First-principles data

DFT-r2SCAN gives a neutral Sb-on-In antisite (Sb_In) (next to 4 Au, 3 In and 3 Sn) in Au4In4SbSn3 (P1) (36-atom cell) a DOS within ~0.4 eV of EF of 0.373 states/eV per atom.